{"formula": "ordered Fe₃Si₀.₅Ge₀.₅", "sg": "P4/mmm", "case": "spin-polarized, FM", "xc": "PBEsol", "formation energy [eV per atom]": -0.3}
{"formula": "CsTlRuF₆ (cesium thallium ruthenium fluoride)", "sg": "F4̄3m", "xc": "SOGGA11", "remark": "doubtful: it includes the strain energy of another functional's geometry", "formation energy [eV per atom]": -1.8}
{"formula": "Cu2VTe3Se", "sg": "Cm", "xc": "r²SCAN", "remark": "doubtful: it includes the strain energy of another functional's geometry", "formation energy [eV per atom]": -0.3}
{"formula": "Cs₃KRb₂Te₆ (cesium potassium rubidium telluride)", "sg": "Imm2", "xc": "SevenNet-l3i5 (machine-learned potential)", "remark": "doubtful: it relaxed to a cell whose proportions differ from the given one's by over 8%", "formation energy [eV per atom]": -0.9}
{"formula": "SnMg₂Ge₂O₈", "sg": "C2/m", "xc": "PBEsol", "formation energy [eV per atom]": -2.1}
{"formula": "V-Pd compound V₇Pd", "sg": "I4/mmm", "xc": "PET-OMAD-S (machine-learned potential)", "formation energy [eV per atom]": -0.1}
{"formula": "AlBiPAs", "sg": "Cm", "xc": "PBEsol", "formation energy [eV per atom]": -0.1}
{"formula": "CsInAs (cesium indium arsenide)", "sg": "C2/m", "xc": "MACE-MPA-0 (machine-learned potential)", "formation energy [eV per atom]": -0.4}
{"formula": "Y₂ZnSi (yttrium zinc silicide)", "sg": "P4/mmm", "xc": "TM", "remark": "doubtful: it includes the strain energy of another functional's geometry", "formation energy [eV per atom]": -0.5}
{"formula": "Cd2OSe", "sg": "P4/nmm", "xc": "r²SCAN", "formation energy [eV per atom]": -0.9}
{"formula": "ordered PbAl₀.₅Ga₀.₅SnH", "sg": "P3m1", "xc": "PBEsol", "formation energy [eV per atom]": 0.2}
{"formula": "Nb₄B₂PtSe", "sg": "P6̄m2", "xc": "r²SCAN", "formation energy [eV per atom]": -0.7}
{"formula": "Cr-Mo compound Cr₃Mo₅", "sg": "Im3̄m", "xc": "HSE06", "remark": "doubtful: it includes the strain energy of another functional's geometry", "formation energy [eV per atom]": 0.5}
{"formula": "Pd₅InSb (palladium indium antimonide)", "sg": "P4/mmm", "xc": "HSE06", "remark": "doubtful: it includes the strain energy of another functional's geometry", "formation energy [eV per atom]": -0.7}
{"formula": "Ti-Cu-Al compound TiCu₂Al", "sg": "P4/mmm", "xc": "RPA@PBEsol", "remark": "doubtful: it includes the strain energy of another functional's geometry", "formation energy [eV per atom]": -0.2}
{"formula": "Ag-Cu-Ga compound AgCu₂Ga₅", "sg": "Cm", "xc": "rev-vdW-DF2", "remark": "doubtful: it includes the strain energy of another functional's geometry", "formation energy [eV per atom]": 0.0}
{"formula": "Nb-Ir-Cu-Al compound NbIrCuAl", "sg": "P4₂/mmc", "xc": "LDA", "remark": "doubtful: it includes the strain energy of another functional's geometry", "formation energy [eV per atom]": -0.3}
{"formula": "Fe4IrIn5", "sg": "P4/mmm", "xc": "SevenNet-l3i5 (machine-learned potential)", "remark": "doubtful: it relaxed to a cell whose proportions differ from the given one's by over 8%", "formation energy [eV per atom]": 0.3}
{"formula": "RuNi3GeSi3", "sg": "R3", "xc": "LDA", "remark": "doubtful: it includes the strain energy of another functional's geometry", "formation energy [eV per atom]": -0.5}
{"formula": "Ta-Cr-Mo compound Ta₃Cr₂Mo₄", "sg": "P3̄m1", "xc": "r²SCAN", "remark": "doubtful: the reference from which the result counts may be unsound", "formation energy [eV per atom]": 0.1}
{"formula": "Mn-Au-Ga compound MnAu₃Ga", "sg": "P2₁/m", "case": "spin-polarized, FM", "xc": "PBEsol", "formation energy [eV per atom]": -0.1}
{"formula": "WTiS2Se2", "sg": "P3m1", "xc": "PET-MAD-S 1.6 (machine-learned potential)", "remark": "doubtful: it includes the strain energy of another functional's geometry", "formation energy [eV per atom]": -1.0}
{"formula": "ordered Hf₁.₅Ti₀.₅Fe", "sg": "Amm2", "xc": "rVV10", "remark": "doubtful: it includes the strain energy of another functional's geometry", "formation energy [eV per atom]": -0.1}
{"formula": "TlCu₇O₄ (thallium copper oxide)", "sg": "C2/m", "xc": "r²SCAN", "formation energy [eV per atom]": -0.5}
{"formula": "Al2TeSe", "sg": "P3m1", "xc": "r2SCAN+D3(BJ)", "formation energy [eV per atom]": -0.6}
{"formula": "NbGe₂O₆", "sg": "P3̄1m", "xc": "RPA@r2SCAN", "formation energy [eV per atom]": -2.1}
{"formula": "MoTlCl₆ (molybdenum thallium chloride)", "sg": "Fm3̄m", "xc": "LAK", "remark": "doubtful: it includes the strain energy of another functional's geometry", "formation energy [eV per atom]": -1.1}
{"formula": "ReMo₄S₆Te₄", "sg": "R3m", "xc": "LDA", "remark": "doubtful: it includes the strain energy of another functional's geometry", "formation energy [eV per atom]": -0.6}
{"formula": "Zr-Fe-Pd compound ZrFePd₂", "sg": "I4/mmm", "xc": "SevenNet-l3i5 (machine-learned potential)", "formation energy [eV per atom]": -0.5}
{"formula": "TaReTe4", "sg": "Pmma", "xc": "rev-vdW-DF2", "formation energy [eV per atom]": -0.2}
{"formula": "Sn₄Ge₂Se₃Te₃", "sg": "P2/m", "xc": "SCAN", "remark": "doubtful: it includes the strain energy of another functional's geometry", "formation energy [eV per atom]": -0.2}
{"formula": "Pd-Al compound Pd₃Al", "sg": "Pm3̄m", "xc": "HSE06", "remark": "doubtful: it includes the strain energy of another functional's geometry", "formation energy [eV per atom]": -0.8}